DFT results

Zn2TaN3 in Cmc2_1, element: N, hole: whole; r2SCAN, with a whole hole; first inflection of the N K edge with a whole hole: 397.9 eV; first peak of the N K edge with a whole hole: 400.1 eV; cross-section at the first peak of the N K edge with a whole hole: 1.792 Mb; tallest peak of the N K edge with a whole hole: 400.1 eV
strontium nitride chloride in R-3m, element: N, hole: whole; r2SCAN, with a whole hole; first inflection of the N K edge with a whole hole: 397.4 eV; first peak of the N K edge with a whole hole: 398.4 eV; cross-section at the first peak of the N K edge with a whole hole: 1.828 Mb; tallest peak of the N K edge with a whole hole: 398.4 eV
cristobalite-type phosphorus oxynitride in I2_12_12_1, element: N, hole: whole; r2SCAN, with a whole hole; first inflection of the N K edge with a whole hole: 401.1 eV; first peak of the N K edge with a whole hole: 401.6 eV; cross-section at the first peak of the N K edge with a whole hole: 1.849 Mb; tallest peak of the N K edge with a whole hole: 401.6 eV
Li2TaN2F in P-3m1, element: N, hole: whole; r2SCAN, with a whole hole; first inflection of the N K edge with a whole hole: 396.6 eV; first peak of the N K edge with a whole hole: 397.44 eV; cross-section at the first peak of the N K edge with a whole hole: 1.016 Mb; tallest peak of the N K edge with a whole hole: 402.9 eV